Calculated properties

compound & system & functional & remark & shortest Mg-O bond distance [Å] & longest Mg–O bond [Å] \\
\hline
hydroxylated MgO(111), with 13.1 bridging OH per nm² & surface Mg atom (bonded to 5 O; 1.1 Å below the adsorbate-free surface's top heavy atom; one of 3 alike) beside the adsorbed product of the step OH* + EtSH → SEt* + H2O, coverage 1.09 per nm² & r2SCAN+rVV10 & the product may have lower forms & 2.00 & 2.08 \\